Calculated properties

With DFT (r2SCAN), we obtain for a Ga atom (bonded to 5 O; 2.42 Å from the defect) at interstitial H (charge -1; as a hydroxyl; nearest metals Ga at 2.4 Å, Ga at 2.4 Å, Ga at 2.9 Å, Ga at 3.3 Å and Ga at 3.4 Å) in am-Ga2O3 (remark: such values missed their lab check; a learned potential made the glass; metals trap two of the electrons; includes a lasting rearrangement of the glass) a quadrupole coupling C_Q of ⁷¹Ga of -25.0 MHz and a field-gradient asymmetry η of 0.57.
With PBEsol (partly with r2SCAN force constants) + T-matrix and Boltzmann transport, we obtain for a Pt_Ga center in GaN (gallium nitride) (RTA at 300 K, q = -1, S = 2/2, n_def = 1×10²⁰ cm⁻³, without phonon–carrier scattering) (remark: the same calculation in r2SCAN missed its lab check on dopants that give free carriers; the defect's scattering is probably a little low; leaves out scattering by the defect's spin or reorientation) a phonon frequency (below which 50% of the heat is carried) of 4.4 THz and a phonon mean free path (below which 50% of the heat is carried) of 90 nm.
With DFT (r2SCAN), we obtain for an O atom (bonded to 1 Ga and 2 Zn; 1.68 Å from the defect) at an O vacancy holding two H (charge +2; as one H on metal and a hydroxyl; the missing O was bonded to 2 Ga and 2 Zn; nearest metals Zn at 1.5 Å, Ga at 1.9 Å, Zn at 2.2 Å, Ga at 2.3 Å and Ga at 3.3 Å) in amorphous In-Ga-Zn-O (In:Ga:Zn = 1:3:2) (remark: such values missed their lab check; a learned potential made the glass; the sign means little, as η is near 1) a quadrupole coupling C_Q of ¹⁷O of 3.70 MHz and a field-gradient asymmetry η of 0.91.
Calculations on a Cl atom (bonded to Ge, and to Ir of the surface) of intact adsorbed GeCl4 on Ir(111) slab with a p(2×2) array of O adatoms in threefold fcc positions (¼ monolayer) (adsorbed at an areal density of 0.98/nm²) with RPBE ΔSCF on r2SCAN+rVV10 geometries (remark: not checked against measurements; at best metastable, as a reacted form is lower) yield a core-level Cl 2p3/2 binding-energy shift (relative to Cl bonded to Ge in gaseous GeCl4, after adding the adsorbate-free surface's work function) of -2.63 eV.
With PBEsol on HSE06 geometries, we obtain for the Si_Al–Y_Al complex in AlN (aluminum nitride) (charge 0, spin 1/2, about C1 symmetry, nucleus: Si with 4 N at 1.76 to 1.87 Å, part of the defect and with the most spin) (remark: the isotropic part lacks core polarization) an isotropic ²⁹Si hyperfine coupling a of -101 MHz and an axial ²⁹Si hyperfine coupling b (A∥ = a + 2b) of -15.6 MHz.
Calculations on a Ga atom (bonded to 5 O at 1.87 to 2.04 Å) in amorphous oxide of In and Ga in the atomic ratio 3:1 (defect-free, melt-quenched sample 7) with LAK on r2SCAN geometries (remark: such values missed their lab check; a learned potential made the glass) yield a quadrupole coupling C_Q of ⁷¹Ga of 21.5 MHz.
Calculations on a primary knock-on oxygen atom in HfO2 (hafnium oxide) (monoclinic baddeleyite, a < b < c, β = 99°, 3-fold coordinated by Hf, 192-atom cell at 0 K, recoil about 3° off [-100] and 59° from the nearest bond direction, path passing 1.0 Å from the Hf atom 3.4 Å ahead) with r2SCAN molecular dynamics (remark: this method missed its lab check in oxides; the pseudopotentials are a few % off in the closest collision; from the kinematics of one head-on collision with a free atom) yield a minimum Xe ion energy to give the threshold recoil (for any lasting damage) of 106 eV and a minimum electron energy to give the threshold recoil (for any lasting damage) of 242 keV.
With optB86b-vdW on r2SCAN geometries, we obtain for dissolved Co in Ag (Fm-3m) (remark: the same calculation in r2SCAN missed its lab check on differences between solutes) an equilibrium activation energy of diffusion by vacancies, from its most stable site of 1.69 eV.
With rev-vdW-DF2, we obtain for a single Cl adatom on bare rutile TiO2(110) (remark: the same calculation in r2SCAN+rVV10 missed its lab check on barriers; depends on the slab's thickness) a hopping diffusion barrier in the easiest direction of 0.408 eV and a hopping diffusion barrier in the second easiest direction of 0.923 eV.
With hybrid DFT (HSE06), we obtain for V_N near the interface of coherently strained Al0.5Ga0.5N on GaN(0001) (4.1 Å into Al0.5Ga0.5N from interface 2, N-face (000-1) GaN against Al0.5Ga0.5N, site bonded to 2 Al + 2 Ga) (remark: one site in one model; a metastable level; this method missed its lab check) a vertical level above valence band of GaN (charge +2 to +1) of 1.41 eV, a relaxation energy after the vertical transition (charge +2 to +1) of 1.08 eV and a mass-weighted displacement ΔQ between the charge states (+2/+1) of 3.8 amu^½ Å.
Calculations on the reaction N-SiH2(SiH3)* + NH3 → N-SiH2(NH2)* + SiH4 (co-reactant's ligand exchange; following N-H* + Si3H8 → N-SiH2(SiH3)* + SiH4; the grafted Si is bonded to one NH of the surface) on β-Si3N4(0001) with 6.0 NH2 and 6.0 NH per nm² (1.50 nm² cell) with transition-state theory on HSE06-D3(BJ)//r2SCAN+rVV10 (remark: r2SCAN+rVV10 missed its lab check on barriers) yield a log10 of the rate constant of crossing the barrier in s⁻¹ (from the adsorbed state, 300 °C) of 1.8 and a log10 of the rate constant of crossing the barrier in s⁻¹ (from the adsorbed state, 400 °C) of 3.2.
With HSE06 on r2SCAN geometries, we obtain for a hydroxyl's H at interstitial H (charge -1; with two electrons trapped on metals) in amorphous In-Ga-Zn-O (In:Ga:Zn = 1:4:1) (remark: such values missed their lab check, which had only other elements; a learned potential made the glass; some sites may ionize in a larger cell; some sites aren't minima in HSE06; most sites include a lasting rearrangement of the glass; most sites are probably less stable than at charge +1) a size of the quadrupole coupling C_Q of ²H (mean over the 4 sites where its O is bonded to 1 In and 2 Ga) of 0.224 MHz and a size of the quadrupole coupling C_Q of ²H (mean over the 4 sites where its O is bonded to 1 In, 1 Ga and 1 Zn) of 0.270 MHz.
With r2SCAN+rVV10, we obtain for a Si atom (bonded to 3 C and Cl) of intact adsorbed SiMe3Cl on bare zinc-blende ZnS(110) (coverage 0.82 per nm²) a shortest bond length Si-C of 1.85 Å, a longest bond length Si-C of 1.86 Å, a bond length Si-Cl of 2.13 Å and a height above the adsorbate-free surface's top heavy atom of 3.0 Å.
With ωB97M-V/SMD//B3LYP-D4, we obtain for the aqueous cleavage of the Si-O bond of Si(OH)3-OB(OH)3⁻ (a cluster model of borosilicate glass) by two HF (3 extra explicit H2O, [preassociated etchant] = 1 M, associative mechanism) (remark: this method missed its lab check) an electronic energy of the product complex relative to the separated reactants of -94.6 kJ/mol.
Calculations on Bi_3 cluster on Ru(0001) fully covered with H occupying the fcc hollow sites (lowest total energy among the structures sampled, no cluster-surface reaction) with DFT-PBEsol (remark: the same calculation in r2SCAN+rVV10 missed its lab check) yield a binding energy per atom against free atoms (positive if bound) of 3.30 eV.
Calculations on a bilayer of PtSSe (Se-Pt-S from the bottom) on SnS2 in AbC CaB stacking (sites lettered from the bottom, anions in capitals, strained to a common lattice) with HSE06-D3(BJ) on r2SCAN+rVV10 geometries (remark: not checked against measurements) yield an electrostatic potential step (vacuum above minus below) of -813.5 mV.
With r2SCAN+rVV10, we obtain for the reaction Zr* + F* + Si(CH3)3(OCH3)(g) → Zr(OCH3)* + SiF(CH3)3(g) at a top Zr atom (originally bonded to 6 F) on amorphous ZrF4 (a-ZrF4) (1.39 nm² surface cell) (remark: not checked against measurements; one site of one small amorphous model) a reaction energy of the ligand's uptake of -0.51 eV.
With LAK on r2SCAN geometries, we obtain for an O atom (bonded to 1 In, 2 Ga and 1 Zn; 2.81 Å from the defect) at interstitial H (charge -1; as H on metal; nearest metals In at 1.8 Å, Zn at 2.1 Å, Ga at 2.7 Å, Zn at 3.1 Å and Ga at 3.5 Å) in amorphous In-Ga-Zn oxide (In:Ga:Zn = 3:2:1) (remark: such values missed their lab check; a learned potential made the glass; usually not the lowest form at this charge) a quadrupole coupling C_Q of ¹⁷O of -2.88 MHz.
Calculations on the surface reaction CHCCH(O)CHCCH(ads) + O(ads) → CHCCHCH(O)CC(ads) + OH(ads) on Rh(100) with rev-vdW-DF2 (remark: not checked against measurements) yield a reaction energy (each species adsorbed separately) of 0.21 eV.
With hybrid DFT (HSE06), we obtain for N_O defect near the interface between amorphous Al2O3 and the amorphous In3GaZn2O8 beneath it (6.9 Å deep in the a-In3GaZn2O8 layer measured from interface 1, bonded to 1 Ga, 1 In and 2 Zn) (remark: one site in one model) a net spin moment (charge state -1) of 0.00 μB, a length of the N atom's shortest bond, to Zn (charge state -1) of 1.926 Å and an intrinsic atomic orbital (IAO) charge of the N atom (charge state -1) of -1.29 e.
With LAK on r2SCAN geometries, we obtain for Se-doped GaSb (F-43m, 2.7×10²⁰ cm⁻³, 1.56% of Sb sites substituted) (ordered doping with neutral centers, lattice parameters constrained to undoped r2SCAN+rVV10 values, excluding spin-orbit coupling) (remark: not checked against measurements) a shift of the valence band edge on doping (aligned at the host's cores) of -0.037 eV, a spectral weight kept by the valence band edge of 98 % and a share of the valence band edge on Se of 0.5 %.
Calculations on Mg on Hf's site next to a vacancy of O in HfZrO4 (Pc) (an ordered alloy, in its lowest form at each charge) with hybrid DFT (HSE06) (remark: not checked against measurements) yield a relaxation volume (charge -2, Fermi level at the valence band top) of -1.0 Å³, a relaxation volume (charge -2, Fermi level at the conduction band bottom) of -4.5 Å³, a slope of the formation energy with tensile biaxial strain in the (001) plane (charge -2, Fermi level at the valence band top) of 14 meV/% and a slope of the formation energy with tensile strain under uniaxial stress along [100] (charge -2, Fermi level at the valence band top) of 48 meV/%.
Calculations on the aqueous cleavage of the Si-Ge bond of SiH3-GeH3 (a cluster model of SiGe) by NH2O⁻ (3 further explicit waters, etchant at 1 mol/L, associative path) with ωB97M-V/SMD//B3LYP-D4 (remark: this method missed its lab check) yield an electronic energy of the reactant complex relative to the separated reactants of -20.2 kJ/mol, an electronic energy of the first transition state relative to the separated reactants (Si-O forms) of -17.7 kJ/mol, an electronic energy of the first intermediate relative to the separated reactants (adduct) of -51.5 kJ/mol, an electronic energy of the second intermediate relative to the separated reactants (with the bond broken and a new group on the center) of -49.5 kJ/mol, an electronic energy of the third transition state relative to the separated reactants (H transfer) of 9.8 kJ/mol and an electronic energy of the product complex relative to the separated reactants of -117.5 kJ/mol.
With rev-vdW-DF2//r2SCAN+rVV10, we obtain for the reaction O-H* + AlMe3 → O-AlMe2* + CH4 (first ligand exchange) on α-quartz SiO2(10-10) carrying 7.6 vicinal silanols per nm² of surface (1.31 nm² surface cell) (remark: not checked against measurements) an adsorption energy before reaction (negative if bound) of -0.94 eV, a reaction energy (from the separated reactants to the separated products) of -2.61 eV, a reaction energy (from the separated reactants to the adsorbed products, before desorption) of -2.75 eV and a desorption energy of the gaseous product of 0.14 eV.
With r2SCAN+rVV10, we obtain for the etch step Cl2(g) → Cl (on a further Ge) + Cl (on a further Si), with the surface's Ge-Si parted (the first reaction of Cl2 near the Si-Ge dimer bond of (*GeH)(*Si)2SiH) on (100) surface of Si0.5Ge0.5 in the 2×1 reconstruction with one H at each end of every dimer (at a site with one Si that starts bonded to H at 1.49, Si at 2.35, Si at 2.36 and Ge at 2.46 Å, 1.22 nm² cell) (remark: its k-points omit Γ, so the gap may be too wide; one random arrangement of the alloy) a highest occupied level of the slab (before the step, relative to vacuum) of -5.06 eV and a lowest unoccupied level of the slab (before the step, relative to vacuum) of -3.38 eV.
With rev-vdW-DF2, we obtain for an ordered monolayer of the phosphonic acid C4H11O3P (R-PO(OH)2 → RPO3H* + H*, R = butyl, H* on a surface anion) on bare tetragonal SrTiO3(001), SrO-ended (remark: not checked against measurements; a small difference, which magnifies errors; at one density or more, protons moved, so the layer isn't quite the equation's product; at one density or more, includes a rearrangement of the surface) a reaction energy per added molecule (on going from 2.20 to 3.30 per nm², negative if favourable) of -2.1 eV.
Calculations on the Ge_La–O_i complex in hexagonal lanthanum oxide (P-3m1, trigonal) (charge +2, spin 1/2, about C1 symmetry, nucleus: O with 4 La at 2.35 to 2.41 Å and 1 O at 2.57 Å, 2.57 Å from the atom with the most spin) with r2SCAN on HSE06 geometries (remark: the sign means little, as η is near 1) yield a quadrupole coupling eQVzz/h of ¹⁷O of -0.64 MHz.
Calculations on the gas-phase dissociative ionization e⁻ + Ti(OMe)4(AsH3) → Ti(OMe)4 + AsH3⁺ + 2 e⁻ with PBE0-D3(BJ)//ωB97X-D3(BJ) (remark: not checked against measurements) yield a thermochemical threshold energy at 0 K of 9.81 eV.
Calculations on a Cl atom (bonded to Ta; Cl-Ta 2.31 Å; one of 2 alike) of intact adsorbed TaCl5 on bare monoclinic ZrO2(-111) (coverage 0.75 per nm²) with PBEsol ΔSCF on r2SCAN+rVV10 geometries (remark: not checked against measurements) yield a core-level Cl 2p3/2 binding-energy shift (relative to Cl bonded to Ta in gaseous TaCl5, a mean over 5 such atoms) of -1.91 eV.
With LAK on r2SCAN geometries, we obtain for an O atom (bonded to 2 In and 2 Zn; to 3 In and 2 Zn without the defect; 2.83 Å from the defect) at an O vacancy with one H 2.8 Å away (charge -1; as H on metal; the missing O was bonded to 3 In; the metals nearest to the vacant site are In at 1.4 Å, Zn at 2.0 Å, Zn at 2.4 Å, In at 2.5 Å and Zn at 3.2 Å) in amorphous oxide of In and Zn in the atomic ratio 2:1 (remark: such values missed their lab check; a learned potential made the glass; the structure isn't a minimum in HSE06; it may ionize in a larger cell; metals trap two of the electrons, and in HSE06 such forms are almost never as stable as charge +1) a quadrupole coupling C_Q of ¹⁷O of 4.63 MHz.
With DFT (r2SCAN), we obtain for a C_i center in titanium aluminum nitride (TiAlN2) (I41/amd, tetragonal) (another low-energy site, C kicks out an N and takes its site, C next to 3 Al and 3 Ti, host N displaced off lattice sites, 0.04 Å from the nearest ideal N site) a Bader charge of C of -2.43 e and a Bader volume of C of 13.6 Å³.
Calculations on In on Ge's site next to S on Ge's site in diamond-cubic Ge (Fd-3m) (at the measured lattice, charge 0, spin 1/2, about C3v symmetry, nucleus: Ge with 4 Ge at 2.45 to 2.46 Å, 3.92 Å from the atom with the most spin, mean of 6 alike) with hybrid DFT (HSE06) (remark: the cell is far too small for this state; sensitive to the k-mesh) yield a net spin on the atom (in its Voronoi cell) of 0.017 electrons, a net s spin on the atom (in its PAW sphere) of 0.005 electrons, a net p spin on the atom (in its PAW sphere) of 0.004 electrons and a net d spin on the atom (in its PAW sphere) of 0.001 electrons.